Calculations on the acid dissociation [VO(C$_{6}$H$_{7}$O$_{7}$)(OH)(H$_{2}$O)]⁺ ⇌ [VO(C$_{6}$H$_{6}$O$_{7}$)(OH)(H$_{2}$O)] + H⁺ in water (ligand, in any protonation state: citrate) with ωB97M-V/C-PCM//B3LYP-D4 with no outer waters and a literature proton hydration energy (remark: the same calculation in ωB97M-V/SMD missed its lab check) yield a pKa (25 °C) of -8.9. With r2SCAN-D4/SMD//B3LYP-D4 with no outer waters and a literature proton hydration energy, we obtain for the protolytic equilibrium [Ge(C$_{6}$H$_{4}$O$_{2}$)$_{2}$(H$_{2}$O)$_{2}$] ⇌ [Ge(C$_{6}$H$_{4}$O$_{2}$)$_{2}$(OH)(H$_{2}$O)]⁻ + H⁺ in aqueous medium (ligand, in any protonation state: catecholate) (remark: the same calculation in ωB97M-V/SMD missed its lab check; the method's mean absolute error on like measurements is 4.0 log units) a pKa (25 °C) of -1.8. With ωB97M-V/SMD//B3LYP-D4 with no outer waters and a literature proton hydration energy, we obtain for the equilibrium [Cd(C$_{3}$H$_{3}$O$_{4}$)(H$_{2}$O)$_{5}$]⁺ + H$_{2}$O ⇌ [Cd(C$_{3}$H$_{2}$O$_{4}$)(H$_{2}$O)$_{6}$] + H⁺ in aqueous solution (ligand, in any protonation state: malonate) (remark: this method missed its lab check; the method's mean absolute error on like measurements is 4.1 log units) a pKa (25 °C) of 5.8 and a standard Gibbs energy of reaction (Δ$_{r}$G°) at 25 °C of 33.3 kJ/mol. Calculations on the aqueous-phase deprotonation [Au(C$_{2}$H$_{8}$N$_{2}$)(H$_{2}$O)$_{2}$]³⁺ → [Au(C$_{2}$H$_{8}$N$_{2}$)(OH)(H$_{2}$O)]²⁺ + H⁺ (ligand, in any protonation state: ethylenediamine) with ωB97M-V/SMD//B3LYP-D4 with 12 explicit outer waters plus a DLPNO-CCSD(T) correction found without them (remark: the same calculation in ωB97M-V/SMD missed its lab check; the method's mean absolute error on like measurements is 1.9 log units) yield a pKa (25 °C) of -2.2. With PBE0-D3(BJ)/SMD//B3LYP-D4 with no outer waters and a literature proton hydration energy, we obtain for the aqueous equilibrium [Mn(C6H4O2)(H2O)4] ⇌ [Mn(C6H4O2)(OH)(H2O)2]⁻ + H2O + H⁺ (ligand, in any protonation state: catecholate) (remark: the same calculation in ωB97M-V/SMD missed its lab check; the method's mean absolute error on like measurements is 4.1 log units) a pKa (25 °C) of 13.5. Calculations on the acid dissociation [Mn(C$_{2}$H$_{4}$NO$_{2}$)(H$_{2}$O)$_{4}$]⁺ ⇌ [Mn(C$_{2}$H$_{4}$NO$_{2}$)(OH)(H$_{2}$O)$_{3}$] + H⁺ in water (ligand, in any protonation state: glycinate) with PBE0-D3(BJ)/SMD//B3LYP-D4 with no outer waters and a literature proton hydration energy (remark: the same calculation in ωB97M-V/SMD missed its lab check; the method's mean absolute error on like measurements is 4.1 log units) yield a pKa (25 °C) of 13.5. With r2SCAN-D4/SMD//B3LYP-D4 with no outer waters and a literature proton hydration energy, we obtain for the acid dissociation [Hf(C$_{2}$O$_{4}$)$_{2}$(H$_{2}$O)$_{4}$] ⇌ [Hf(C$_{2}$O$_{4}$)$_{2}$(OH)(H$_{2}$O)$_{2}$]⁻ + H$_{2}$O + H⁺ in aqueous solution (ligand, in any protonation state: oxalate) (remark: the same calculation in ωB97M-V/SMD missed its lab check; the method's mean absolute error on like measurements is 4.0 log units) a pKa (25 °C) of -1.7. Calculations on the aqueous equilibrium [Ru(C2H4NO2)2(H2O)2]⁺ ⇌ [Ru(C2H4NO2)2(OH)(H2O)] + H⁺ (ligand, in any protonation state: glycinate) with LC-ωPBE-D3(BJ)/SMD//B3LYP-D4 with no outer waters and a literature proton hydration energy (remark: the same calculation in ωB97M-V/SMD missed its lab check; the method's mean absolute error on like measurements is 4.1 log units) yield a pKa (25 °C) of 4.9.